Calculated properties

A surface Hf atom (bonded to 6 O, and to O of the adsorbate; 1.1 Å below the adsorbate-free surface's top heavy atom) beside reacted hexafluoroacetylacetone (enol) (split into C5HF6O2 (on Hf) and H (on O)) on monoclinic HfO2(001) hydroxylated to 7.6 bridged OH groups/nm² (coverage 0.95 per nm²) was studied in r2SCAN ΔSCF on r2SCAN+rVV10 geometries (remark: its lab check passed, but had no case like this; other products may be lower; less sure for a transition metal in a compound), where its binding energy offset of the hafnium 4f7/2 photoemission peak from the substrate's own peak equals 0.46 eV, its Hf 4f7/2 BE shift from the substrate line (initial-state part only) equals 0.31 eV and its Hf 4f7/2 XPS shift due to final-state effects, measured from the substrate's own peak equals 0.15 eV.